[HSE06 on r2SCAN geometries] InGaZnO4 with an amorphous structure, In atom (neighbours O at 2.05, 2.11, 2.15, 2.15 and 2.26 Å; nearest metal Zn at 3.02 Å; 3.24 Å from the defect) at interstitial H (charge 0; as H on metal; nearest metals Zn at 1.7 Å, Zn at 1.8 Å, In at 2.4 Å, Zn at 2.5 Å and In at 3.2 Å) (remark: a learned potential made the glass; this method's Ga and In couplings were 30 to 70% too small in two measured radicals; the isotropic part lacks core polarization; this form is never the stable one in HSE06): isotropic hyperfine parameter a for In-115 = -36.7 MHz, principal ¹¹⁵In hyperfine coupling constant of least magnitude = -35.4 MHz, intermediate-magnitude principal value of the ¹¹⁵In hyperfine tensor = -36.0 MHz, largest-magnitude eigenvalue of the In-115 hyperfine matrix = -38.6 MHz